Simulation summary

Task: estimate the DFT (PBEsol) result for a neutral Sn vacancy in AgAu3Sn [C2/c] (30-atom cell, from the pure elements).
Answer: defect formation energy 1.13 eV

Task: estimate the PET-OMat-S (machine-learned potential) result for a neutral vacancy on the P sublattice (site 6 of 6) in Ga2In2P3As [Pm, No. 6] (32-atom simulation cell, with respect to the elemental phases).
Answer: defect formation energy 2.07 eV